Simulation summary

We ran DFT-r2SCAN on Al2S3 in R-3 and found that its energy per atom referenced to the I41md structure is 20.75 meV atom⁻¹.